GdAlO3 perovskite (Pnma), (100) surface, 5.3 Å film
functional: HSE12s
magnetization M: 1.40 μ_B/atom